{"formula": "scandium-doped Hf0.5Zr0.5O2 in the polar Pca2_1 phase, Sc on 6.25% of cation sites with compensating V_O on 1.56% of O sites", "case": "Hf15Zr15Sc2O63 SQS supercell, one configuration, matched to the polar phase's (001) plane at -1% biaxial strain, own lowest-energy orientation", "xc": "r2SCAN+rVV10", "volume per cation site [Å³]": 33.05, "mean in-plane stress (positive if tensile) [GPa]": -4.8}
{"formula": "loss of a C atom from CCC* to the Al-terminated RuAl(100) surface, leaving C2* + C*", "xc": "r2SCAN+rVV10//rev-vdW-DF2", "remark": "the same calculation in rev-vdW-DF2 missed its lab check", "activation barrier from the adsorbed reactant [eV]": 1.28}
{"formula": "H-passivated GaN(0001)", "case": "neutral Al atom on Ga's site, θ_H = 0.75 ML, cell area 1.05 nm²", "xc": "RPBE//r2SCAN+rVV10", "remark": "r2SCAN+rVV10 missed its lab check", "segregation energy from the fifth atomic layer to the top atomic layer (a covered site) (negative if favourable) [eV]": 0.57, "segregation energy from the fifth atomic layer to the top atomic layer (a threefold site) (negative if favourable) [eV]": 0.39, "segregation energy from the fifth atomic layer to the third atomic layer (negative if favourable) [eV]": 0.00}
{"formula": "product complex of the gas-phase ligand exchange Mo(N(CH3)2)4 + BH3 → MoH(N(CH3)2)3 + BH2N(CH3)2", "case": "S = 0", "xc": "ωB97X-V", "N-B distance (additional bond between the two reactants) [Å]": 1.58, "N-B Mayer bond order (additional bond between the two reactants)": 0.75, "total Hirshfeld charge on the first reactant's atoms [e]": 0.38}
{"formula": "clean Si(001)-(2×1)", "case": "reaction SiHCl3(g) → SiCl3* + H* (dissociative adsorption) at neighbouring atoms of two dimers in one row (bare Si and bare Si), 2.36 nm² slab cell", "xc": "r2SCAN+rVV10", "remark": "this method missed its lab check on barriers; the path was followed in a higher electronic state", "activation barrier (from the adsorbed state) [eV]": 0.28, "transition-state energy (relative to the separated reactants) [eV]": -0.13, "reverse barrier [eV]": 2.26, "overall barrier (largest rise from any state to a later one) [eV]": 0.28}
{"formula": "the reactant complex of the gas-phase reaction Ti(N(CH3)2)4 + SiH(NH2)3 → TiH(N(CH3)2)3 + Si(NH2)3(N(CH3)2)", "case": "singlet; second reactant: a molecular model of a hydride on nitride; surface modeled: silicon nitride", "xc": "ωB97M-V//ωB97X-D3(BJ)", "remark": "not checked against measurements", "enthalpy at 298 K relative to the separated reactants [kJ/mol]": -10.2}
{"formula": "OH group replacing one Se atom in a suspended 1T-SnSe2 monolayer", "xc": "rev-vdW-DF2", "remark": "a shallow level, mostly set by the cell's size; depends on the cell's size; such values missed their lab check", "transition level above valence band (+1/0) [eV]": 0.38, "transition level below conduction band (+1/0) [eV]": 0.33, "transition level relative to the vacuum level (+1/0) [eV]": -5.79}
{"formula": "NiSi (nickel monosilicide)", "sg": "Pnma, #62", "case": "boron substitutional on silicon (B_Si)", "xc": "PBEsol + defect scattering theory", "remark": "not checked against measurements", "residual resistivity in the dilute limit (averaged over directions) [μΩ cm per at.%]": 2.89}